Relaxed structures from a DFT study of Mn on Au's site at the 1/2⟨110⟩ edge dislocation in Au (Fm-3m)

They can include metastable forms and reference structures, such as a clean host or a free molecule. Learned potentials proposed many of the starting structures, and made any amorphous part.

The defect in the dipole's cell (Au743Mn, net moment 4.3 μB), relaxed in PBEsol with the first 504 atoms held:
744
Lattice="45.2454 0 0 0.075 28.1256 2.5003 0 0 10.0012" pbc="T T T"
Au 8.725 1.284 0.74
Au 23.876 1.319 0.722
Au 11.742 1.388 0.701
Au 14.77 1.437 0.68
Au 17.816 1.442 0.676
Au 20.855 1.407 0.688
Au 36.059 7.801 0.727
Au 38.954 7.782 0.73
Au 41.85 7.791 0.73
Au 44.748 7.834 0.726
Au 2.397 7.917 0.72
Au 30.279 7.947 0.721
Au 33.164 7.853 0.723
Au 5.265 8.04 0.729
Au 27.429 8.082 0.746
Au 2.692 1.002 0.824
Au 5.706 1.143 0.784
Au 8.085 8.195 0.786
Au 24.631 8.24 0.828
Au 44.934 0.892 0.854
Au 10.857 8.327 0.906
Au 21.872 8.342 0.965
Au 19.122 8.338 1.106
Au 13.607 8.359 1.054
Au 16.362 8.323 1.15
Au 13.216 3.692 1.431
Au 16.287 3.703 1.404
Au 19.368 3.695 1.414
Au 7.133 3.493 1.539
Au 25.469 3.533 1.517
Au 10.166 3.622 1.484
Au 22.427 3.647 1.46
Au 1.121 3.234 1.616
Au 43.388 3.154 1.634
Au 4.117 3.352 1.584
Au 40.397 10.148 1.553
Au 0.866 10.234 1.57
Au 34.683 10.187 1.561
Au 37.539 10.153 1.553
Au 43.256 10.17 1.56
Au 3.706 10.35 1.588
Au 31.834 10.263 1.575
Au 29.002 10.393 1.602
Au 6.524 10.511 1.628
Au 26.188 10.561 1.65
Au 0.771 17.392 1.59
Au 9.333 10.673 1.691
Au 23.378 10.706 1.72
Au 3.58 17.543 1.659
Au 6.395 17.71 1.705
Au 9.23 17.838 1.727
Au 12.082 17.915 1.736
Au 14.941 17.947 1.742
Au 17.8 17.95 1.741
Au 20.657 17.926 1.733
Au 23.508 17.863 1.718
Au 12.148 10.764 1.77
Au 14.959 10.774 1.836
Au 17.758 10.766 1.849
Au 20.563 10.766 1.799
Au 14.734 5.961 2.128
Au 17.836 5.956 2.11
Au 11.62 5.932 2.216
Au 20.948 5.943 2.174
Au 27.104 5.74 2.337
Au 8.536 5.837 2.303
Au 24.056 5.868 2.272
Au 38.944 5.437 2.425
Au 33.065 5.519 2.405
Au 36.009 5.46 2.419
Au 41.877 5.451 2.424
Au 44.818 5.5 2.414
Au 2.53 5.586 2.391
Au 30.101 5.614 2.378
Au 5.511 5.705 2.356
Au 41.815 12.536 2.389
Au 44.653 12.575 2.41
Au 2.242 12.672 2.435
Au 22.379 27.209 2.439
Au 13.37 27.258 2.431
Au 16.373 27.289 2.425
Au 19.377 27.273 2.427
Au 5.064 12.825 2.466
Au 7.881 12.995 2.504
Au 24.837 13.035 2.514
Au 10.707 13.117 2.546
Au 2.024 19.863 2.49
Au 4.35 26.916 2.527
Au 7.366 27.061 2.485
Au 10.372 27.181 2.451
Au 22.01 13.134 2.558
Au 13.537 13.169 2.586
Au 16.361 13.175 2.608
Au 19.182 13.169 2.596
Au 4.832 20.02 2.564
Au 7.691 20.152 2.58
Au 10.581 20.245 2.574
Au 13.479 20.298 2.568
Au 16.376 20.317 2.565
Au 19.271 20.307 2.564
Au 22.166 20.265 2.566
Au 1.331 26.782 2.569
Au 10.233 1.343 3.22
Au 13.253 1.419 3.188
Au 16.292 1.444 3.176
Au 19.338 1.43 3.18
Au 22.366 1.37 3.203
Au 34.611 7.822 3.225
Au 37.507 7.788 3.229
Au 40.402 7.783 3.231
Au 43.299 7.808 3.229
Au 0.952 7.87 3.223
Au 31.719 7.895 3.221
Au 3.836 7.973 3.221
Au 28.848 8.009 3.228
Au 6.682 8.115 3.25
Au 1.189 0.941 3.341
Au 4.198 1.07 3.305
Au 7.216 1.216 3.263
Au 26.023 8.162 3.279
Au 9.475 8.27 3.34
Au 0.808 15.003 3.265
Au 3.63 15.142 3.306
Au 6.448 15.313 3.343
Au 23.248 8.304 3.393
Au 9.273 15.454 3.371
Au 12.109 15.536 3.394
Au 20.619 15.545 3.396
Au 23.454 15.48 3.37
Au 14.947 15.566 3.411
Au 17.783 15.567 3.412
Au 6.047 22.423 3.434
Au 9.021 22.534 3.402
Au 11.973 22.612 3.381
Au 20.78 22.63 3.375
Au 14.911 22.654 3.371
Au 17.844 22.66 3.369
Au 12.233 8.358 3.48
Au 20.498 8.352 3.541
Au 3.036 22.29 3.481
Au 14.983 8.34 3.616
Au 17.743 8.322 3.647
Au 14.748 3.701 3.913
Au 17.829 3.701 3.905
Au 20.9 3.68 3.934
Au 26.984 3.461 4.044
Au 8.648 3.562 4.013
Au 23.95 3.597 3.988
Au 11.689 3.666 3.956
Au 41.903 3.13 4.138
Au 44.876 3.189 4.128
Au 2.616 3.289 4.102
Au 5.622 3.421 4.063
Au 38.968 10.148 4.053
Au 33.257 10.219 4.068
Au 36.11 10.166 4.057
Au 41.827 10.155 4.056
Au 44.685 10.196 4.064
Au 2.288 10.285 4.078
Au 30.415 10.321 4.086
Au 5.117 10.426 4.105
Au 27.593 10.475 4.123
Au 2.176 17.46 4.127
Au 7.929 10.596 4.157
Au 24.784 10.642 4.183
Au 10.74 10.73 4.23
Au 4.986 17.629 4.186
Au 7.81 17.78 4.218
Au 10.655 17.883 4.233
Au 13.511 17.936 4.24
Au 19.228 17.942 4.238
Au 22.084 17.901 4.227
Au 16.371 17.952 4.243
Au 4.433 24.638 4.248
Au 7.445 24.777 4.207
Au 10.434 24.886 4.177
Au 22.317 24.912 4.167
Au 13.409 24.956 4.161
Au 16.376 24.985 4.156
Au 19.343 24.97 4.157
Au 21.971 10.748 4.261
Au 13.555 10.776 4.307
Au 19.159 10.769 4.331
Au 1.404 24.503 4.301
Au 16.359 10.767 4.351
Au 16.286 5.958 4.608
Au 19.389 5.955 4.633
Au 22.508 5.913 4.725
Au 13.179 5.955 4.667
Au 7.017 5.772 4.833
Au 25.588 5.808 4.809
Au 10.07 5.893 4.764
Au 37.477 5.444 4.924
Au 40.41 5.44 4.926
Au 1.049 5.539 4.904
Au 43.346 5.471 4.921
Au 4.016 5.642 4.875
Au 31.586 5.562 4.893
Au 28.608 5.674 4.86
Au 43.234 12.549 4.899
Au 0.826 12.616 4.923
Au 0.639 19.795 4.93
Au 11.871 27.226 4.939
Au 20.878 27.247 4.931
Au 14.871 27.28 4.927
Au 17.875 27.287 4.926
Au 3.654 12.743 4.95
Au 6.472 12.912 4.985
Au 26.247 12.959 4.994
Au 9.293 13.065 5.025
Au 23.424 13.094 5.036
Au 3.421 19.942 5.036
Au 2.84 26.845 5.049
Au 5.859 26.99 5.006
Au 8.871 27.126 4.967
Au 23.88 27.16 4.952
Au 12.122 13.151 5.067
Au 14.95 13.175 5.101
Au 17.771 13.173 5.106
Au 20.595 13.158 5.079
Au 6.256 20.09 5.077
Au 9.134 20.204 5.078
Au 12.03 20.277 5.071
Au 14.928 20.312 5.066
Au 17.823 20.316 5.064
Au 20.719 20.291 5.065
Au 45.068 26.729 5.089
Au 8.725 1.284 5.741
Au 23.876 1.319 5.722
Au 11.742 1.388 5.702
Au 14.77 1.437 5.68
Au 17.816 1.442 5.676
Au 20.855 1.407 5.689
Au 36.059 7.801 5.728
Au 38.954 7.782 5.73
Au 41.85 7.791 5.731
Au 44.748 7.834 5.727
Au 2.397 7.917 5.721
Au 30.279 7.947 5.722
Au 33.164 7.853 5.723
Au 5.265 8.04 5.729
Au 27.429 8.082 5.746
Au 44.638 14.96 5.743
Au 2.692 1.002 5.825
Au 5.706 1.143 5.785
Au 8.085 8.195 5.787
Au 24.631 8.24 5.829
Au 2.22 15.065 5.786
Au 5.039 15.228 5.826
Au 44.934 0.892 5.855
Au 10.857 8.327 5.907
Au 7.859 15.39 5.858
Au 24.869 15.425 5.856
Au 10.69 15.503 5.884
Au 22.037 15.52 5.884
Au 13.528 15.556 5.904
Au 16.365 15.569 5.914
Au 19.2 15.56 5.907
Au 7.538 22.482 5.917
Au 10.499 22.578 5.89
Au 13.443 22.638 5.875
Au 19.311 22.649 5.871
Au 22.252 22.601 5.881
Au 16.378 22.661 5.87
Au 21.872 8.342 5.966
Au 1.511 22.229 6.014
Au 4.548 22.358 5.955
Au 19.122 8.338 6.106
Au 13.607 8.359 6.054
Au 16.362 8.323 6.15
Au 13.216 3.692 6.431
Au 16.287 3.703 6.404
Au 19.368 3.695 6.415
Au 7.133 3.493 6.54
Au 25.469 3.533 6.517
Au 10.166 3.622 6.485
Au 22.427 3.648 6.46
Au 1.121 3.234 6.617
Au 43.388 3.154 6.635
Au 4.117 3.352 6.585
Au 40.397 10.148 6.554
Au 0.866 10.234 6.57
Au 34.683 10.187 6.562
Au 37.539 10.153 6.554
Au 43.256 10.17 6.56
Au 3.706 10.35 6.589
Au 31.834 10.263 6.576
Au 29.002 10.393 6.602
Au 6.524 10.511 6.628
Au 26.188 10.561 6.65
Au 0.771 17.392 6.591
Au 9.333 10.673 6.692
Au 23.378 10.706 6.721
Au 3.58 17.543 6.66
Au 6.395 17.71 6.705
Au 9.23 17.838 6.727
Au 12.082 17.915 6.737
Au 14.941 17.947 6.742
Au 17.8 17.95 6.742
Au 20.657 17.926 6.733
Au 23.508 17.863 6.719
Au 5.942 24.71 6.727
Au 8.942 24.836 6.69
Au 11.923 24.926 6.667
Au 20.829 24.947 6.661
Au 14.893 24.976 6.658
Au 17.859 24.983 6.656
Au 12.148 10.764 6.77
Au 14.959 10.774 6.837
Au 17.758 10.766 6.85
Au 20.563 10.766 6.8
Au 2.92 24.567 6.774
Au 14.734 5.961 7.129
Au 17.836 5.956 7.11
Au 11.62 5.933 7.217
Au 20.948 5.943 7.175
Au 27.104 5.74 7.338
Au 8.536 5.837 7.304
Au 24.056 5.868 7.272
Au 38.944 5.437 7.426
Au 33.065 5.519 7.405
Au 36.009 5.46 7.42
Au 41.877 5.451 7.425
Au 44.818 5.5 7.414
Au 2.53 5.586 7.392
Au 30.101 5.614 7.378
Au 5.511 5.705 7.356
Au 41.815 12.536 7.39
Au 44.653 12.575 7.411
Au 2.242 12.672 7.436
Au 22.379 27.209 7.44
Au 13.37 27.258 7.432
Au 16.373 27.289 7.426
Au 19.377 27.273 7.427
Au 5.064 12.825 7.467
Au 7.881 12.995 7.505
Au 24.837 13.035 7.515
Au 10.707 13.117 7.547
Au 2.024 19.863 7.491
Au 4.35 26.916 7.527
Au 7.366 27.061 7.486
Au 10.372 27.181 7.452
Au 22.01 13.134 7.559
Au 13.537 13.169 7.587
Au 16.361 13.175 7.608
Au 19.182 13.169 7.597
Au 4.832 20.02 7.564
Au 7.691 20.152 7.581
Au 10.581 20.245 7.575
Au 13.479 20.298 7.568
Au 16.376 20.317 7.565
Au 19.271 20.307 7.565
Au 22.166 20.265 7.567
Au 1.331 26.782 7.57
Au 10.233 1.343 8.22
Au 13.253 1.419 8.188
Au 16.292 1.444 8.177
Au 19.338 1.43 8.18
Au 22.366 1.37 8.203
Au 34.611 7.822 8.226
Au 37.507 7.788 8.23
Au 40.402 7.783 8.231
Au 43.299 7.808 8.229
Au 0.952 7.87 8.224
Au 31.719 7.895 8.221
Au 3.836 7.973 8.222
Au 28.848 8.009 8.229
Au 1.189 0.941 8.341
Au 4.198 1.07 8.306
Au 7.216 1.216 8.263
Au 6.682 8.115 8.25
Au 26.023 8.162 8.279
Au 9.475 8.27 8.34
Au 0.808 15.003 8.265
Au 3.63 15.142 8.307
Au 6.448 15.313 8.344
Au 23.248 8.304 8.393
Au 9.273 15.454 8.372
Au 12.109 15.536 8.395
Au 20.619 15.545 8.397
Au 23.454 15.48 8.37
Au 14.947 15.566 8.411
Au 17.783 15.567 8.413
Au 6.047 22.423 8.435
Au 9.021 22.534 8.402
Au 11.973 22.612 8.381
Au 20.78 22.63 8.375
Au 14.911 22.654 8.372
Au 17.844 22.66 8.37
Au 12.233 8.358 8.481
Au 20.498 8.352 8.541
Au 3.036 22.29 8.481
Au 14.983 8.34 8.616
Au 17.743 8.322 8.647
Au 14.749 3.701 8.913
Au 17.829 3.701 8.905
Au 20.9 3.68 8.934
Au 26.984 3.461 9.044
Au 8.648 3.562 9.013
Au 23.95 3.597 8.989
Au 11.689 3.666 8.957
Au 41.903 3.13 9.139
Au 44.876 3.189 9.128
Au 2.616 3.289 9.102
Au 5.622 3.421 9.064
Au 38.968 10.148 9.053
Au 33.257 10.219 9.068
Au 36.11 10.166 9.057
Au 41.827 10.155 9.056
Au 44.685 10.196 9.065
Au 2.288 10.285 9.078
Au 30.415 10.321 9.087
Au 5.117 10.426 9.106
Au 27.593 10.475 9.123
Au 2.176 17.46 9.128
Au 7.928 10.596 9.157
Au 24.784 10.642 9.183
Au 10.74 10.73 9.23
Au 4.986 17.629 9.186
Au 7.81 17.78 9.219
Au 10.655 17.883 9.233
Au 13.511 17.936 9.24
Au 19.228 17.942 9.238
Au 22.084 17.901 9.227
Au 16.371 17.952 9.243
Au 4.433 24.638 9.249
Au 7.445 24.777 9.207
Au 10.434 24.886 9.177
Au 22.317 24.912 9.168
Au 13.409 24.956 9.161
Au 16.376 24.985 9.156
Au 19.343 24.97 9.158
Au 21.971 10.748 9.261
Au 13.555 10.776 9.308
Au 19.159 10.769 9.332
Au 1.404 24.503 9.301
Au 16.359 10.767 9.352
Au 16.286 5.958 9.609
Au 19.389 5.955 9.633
Au 22.508 5.913 9.726
Au 13.179 5.955 9.667
Au 7.017 5.772 9.833
Au 25.588 5.808 9.81
Au 10.07 5.893 9.765
Au 37.477 5.444 9.924
Au 40.41 5.44 9.926
Au 1.049 5.539 9.905
Au 43.346 5.471 9.921
Au 4.016 5.642 9.875
Au 31.586 5.562 9.893
Au 28.608 5.674 9.86
Au 43.234 12.549 9.9
Au 0.826 12.616 9.923
Au 0.639 19.795 9.93
Au 11.871 27.226 9.94
Au 20.878 27.247 9.932
Au 14.871 27.28 9.928
Au 17.875 27.287 9.926
Au 3.654 12.743 9.951
Au 6.472 12.912 9.985
Au 26.247 12.959 9.995
Au 9.293 13.065 10.026
Au 23.424 13.094 10.037
Au 3.421 19.942 10.036
Au 2.84 26.845 10.049
Au 5.859 26.99 10.006
Au 8.871 27.126 9.967
Au 23.88 27.16 9.953
Au 12.122 13.151 10.068
Au 14.95 13.175 10.101
Au 17.771 13.173 10.107
Au 20.595 13.158 10.08
Au 6.256 20.09 10.078
Au 9.134 20.204 10.079
Au 12.03 20.277 10.071
Au 14.928 20.312 10.066
Au 17.823 20.316 10.065
Au 20.719 20.291 10.066
Au 45.068 26.729 10.089
Au 44.638 14.96 10.743
Au 2.22 15.065 10.787
Au 5.039 15.228 10.826
Au 7.859 15.39 10.859
Au 24.869 15.425 10.856
Au 10.69 15.503 10.884
Au 22.037 15.52 10.884
Au 13.528 15.556 10.905
Au 16.365 15.569 10.915
Au 19.2 15.56 10.907
Au 7.538 22.482 10.917
Au 10.499 22.578 10.89
Au 13.443 22.638 10.875
Au 19.311 22.649 10.872
Au 22.252 22.601 10.882
Au 16.378 22.661 10.87
Au 1.511 22.229 11.014
Au 4.548 22.358 10.956
Au 5.941 24.71 11.727
Au 8.942 24.836 11.691
Au 11.923 24.926 11.668
Au 20.829 24.947 11.661
Au 14.893 24.976 11.658
Au 17.859 24.983 11.656
Au 2.92 24.567 11.774
Au 29.916 1.037 0.821
Au 26.9 1.181 0.769
Au 35.93 0.841 0.875
Au 38.934 0.811 0.875
Au 41.935 0.825 0.871
Au 32.926 0.916 0.858
Au 37.455 3.123 1.641
Au 40.422 3.117 1.641
Au 34.482 3.173 1.632
Au 31.498 3.261 1.61
Au 28.493 3.389 1.571
Au 31.973 17.429 1.59
Au 29.16 17.58 1.652
Au 26.344 17.747 1.696
Au 38.99 19.78 2.14
Au 41.752 19.746 2.211
Au 36.229 19.767 2.207
Au 33.491 19.815 2.343
Au 36.144 12.549 2.39
Au 38.979 12.531 2.38
Au 33.308 12.601 2.413
Au 30.478 12.711 2.441
Au 44.503 19.75 2.359
Au 27.657 12.873 2.475
Au 30.719 19.891 2.485
Au 28.41 26.951 2.52
Au 25.388 27.098 2.471
Au 27.915 20.059 2.556
Au 25.055 20.185 2.572
Au 34.448 26.715 2.616
Au 37.473 26.659 2.626
Au 40.522 26.654 2.623
Au 43.558 26.69 2.605
Au 31.432 26.809 2.574
Au 25.389 1.254 3.245
Au 37.575 14.93 3.19
Au 40.396 14.924 3.191
Au 43.223 14.936 3.222
Au 34.751 14.957 3.221
Au 31.421 0.972 3.343
Au 28.411 1.105 3.296
Au 31.923 15.036 3.264
Au 29.101 15.184 3.305
Au 26.282 15.355 3.34
Au 37.434 0.822 3.377
Au 40.433 0.809 3.373
Au 34.428 0.877 3.367
Au 43.434 0.852 3.364
Au 26.707 22.461 3.429
Au 23.731 22.564 3.393
Au 32.819 22.217 3.541
Au 29.726 22.325 3.474
Au 35.835 22.152 3.622
Au 45.214 22.181 3.556
Au 38.982 22.141 3.679
Au 42.098 22.136 3.654
Au 38.99 17.335 3.942
Au 36.189 17.334 3.972
Au 41.792 17.322 3.973
Au 33.376 17.372 4.049
Au 35.97 3.141 4.14
Au 38.94 3.115 4.143
Au 32.992 3.21 4.125
Au 29.998 3.321 4.094
Au 44.607 17.347 4.05
Au 30.566 17.497 4.124
Au 27.755 17.669 4.177
Au 24.929 17.812 4.209
Au 28.327 24.673 4.243
Au 25.31 24.813 4.196
Au 31.365 24.529 4.3
Au 37.442 24.394 4.386
Au 40.532 24.391 4.389
Au 43.603 24.414 4.356
Au 34.397 24.451 4.385
Au 37.61 19.775 4.658
Au 40.374 19.769 4.658
Au 34.859 19.749 4.783
Au 43.128 19.734 4.784
Au 34.539 5.485 4.914
Au 37.562 12.537 4.883
Au 40.397 12.532 4.883
Au 31.892 12.647 4.927
Au 34.726 12.569 4.9
Au 32.108 19.834 4.919
Au 29.066 12.787 4.958
Au 29.326 19.981 5.029
Au 29.921 26.876 5.046
Au 26.898 27.026 4.994
Au 26.492 20.128 5.068
Au 23.614 20.231 5.07
Au 35.965 26.687 5.129
Au 38.997 26.651 5.122
Au 42.041 26.664 5.116
Au 32.934 26.76 5.102
Au 36.164 14.937 5.704
Au 38.985 14.928 5.687
Au 41.808 14.926 5.703
Au 33.337 14.982 5.745
Au 29.918 1.034 5.822
Au 26.9 1.181 5.769
Au 30.511 15.101 5.786
Au 27.692 15.271 5.824
Au 35.928 0.839 5.875
Au 38.935 0.811 5.878
Au 41.935 0.826 5.87
Au 32.927 0.913 5.858
Au 25.215 22.518 5.909
Au 31.251 22.262 6.02
Au 28.212 22.396 5.952
Au 34.342 22.167 6.119
Au 43.657 22.15 6.107
Au 37.442 22.145 6.174
Au 40.539 22.137 6.179
Au 40.389 17.33 6.45
Au 34.785 17.344 6.509
Au 37.59 17.339 6.451
Au 43.199 17.324 6.51
Au 37.454 3.121 6.643
Au 40.422 3.117 6.642
Au 34.482 3.171 6.634
Au 31.499 3.259 6.611
Au 28.495 3.387 6.571
Au 31.97 17.424 6.587
Au 29.16 17.582 6.653
Au 26.344 17.747 6.696
Au 26.816 24.747 6.718
Au 23.811 24.867 6.679
Au 45.128 24.45 6.829
Au 32.878 24.473 6.849
Au 29.843 24.598 6.773
Au 35.926 24.412 6.896
Au 38.993 24.395 6.893
Au 42.069 24.397 6.878
Au 38.991 19.784 7.139
Au 41.751 19.746 7.213
Au 36.231 19.768 7.216
Au 36.143 12.548 7.392
Au 38.98 12.53 7.38
Au 33.309 12.599 7.415
Au 30.478 12.709 7.442
Au 44.503 19.75 7.359
Au 33.479 19.768 7.353
Au 27.657 12.872 7.475
Au 30.719 19.897 7.485
Au 28.41 26.95 7.521
Au 25.388 27.097 7.472
Au 27.913 20.058 7.557
Au 25.055 20.185 7.571
Au 34.449 26.712 7.615
Au 37.481 26.667 7.629
Au 40.522 26.654 7.623
Au 43.557 26.69 7.605
Au 31.429 26.81 7.577
Au 25.388 1.254 8.245
Au 37.577 14.928 8.191
Au 40.396 14.925 8.191
Au 43.222 14.936 8.222
Au 34.751 14.959 8.223
Au 31.425 0.968 8.343
Au 28.41 1.105 8.296
Au 31.923 15.036 8.265
Au 29.101 15.183 8.306
Au 26.283 15.354 8.341
Au 37.429 0.818 8.379
Au 40.436 0.812 8.375
Au 34.427 0.872 8.369
Au 43.435 0.853 8.365
Au 26.708 22.461 8.428
Au 23.731 22.565 8.394
Au 29.728 22.324 8.492
Au 32.833 22.204 8.595
Au 45.213 22.181 8.558
Au 38.995 22.142 8.697
Au 42.096 22.137 8.651
Au 35.878 22.159 8.681
Au 38.989 17.335 8.942
Au 36.187 17.34 8.974
Au 41.792 17.322 8.974
Au 33.38 17.379 9.05
Au 35.969 3.141 9.14
Au 38.938 3.113 9.143
Au 32.992 3.21 9.125
Au 30 3.319 9.093
Au 44.607 17.347 9.051
Au 30.566 17.496 9.124
Au 27.754 17.668 9.178
Au 24.929 17.813 9.21
Au 28.329 24.673 9.246
Au 25.31 24.813 9.197
Au 31.355 24.528 9.305
Au 34.4 24.417 9.396
Au 37.467 24.407 9.394
Au 40.535 24.395 9.395
Au 43.602 24.414 9.355
Au 37.609 19.77 9.658
Au 40.373 19.768 9.661
Au 43.129 19.735 9.783
Au 34.849 19.803 9.79
Au 34.539 5.486 9.914
Au 37.561 12.538 9.884
Au 40.397 12.53 9.883
Au 31.893 12.649 9.928
Au 34.726 12.571 9.902
Au 32.103 19.823 9.926
Au 29.066 12.786 9.958
Au 29.323 19.978 10.031
Au 26.897 27.026 9.994
Au 26.49 20.128 10.069
Au 23.614 20.231 10.07
Au 32.939 26.749 10.1
Au 35.96 26.679 10.127
Au 39.003 26.657 10.132
Au 42.045 26.667 10.116
Au 29.921 26.876 10.051
Au 36.163 14.944 10.704
Au 38.985 14.926 10.687
Au 41.808 14.925 10.704
Au 33.337 14.991 10.744
Au 30.511 15.103 10.786
Au 27.692 15.271 10.824
Au 25.215 22.518 10.909
Au 31.292 22.262 11.029
Au 28.21 22.396 10.954
Mn 34.34 22.159 11.107
Au 43.656 22.15 11.106
Au 37.405 22.146 11.172
Au 40.543 22.138 11.185
Au 37.589 17.337 11.451
Au 40.389 17.328 11.45
Au 43.199 17.324 11.51
Au 34.781 17.358 11.508
Au 26.815 24.747 11.719
Au 23.811 24.868 11.68
Au 32.912 24.45 11.829
Au 45.129 24.45 11.829
Au 29.848 24.598 11.777
Au 35.882 24.384 11.873
Au 38.986 24.394 11.899
Au 42.073 24.398 11.879
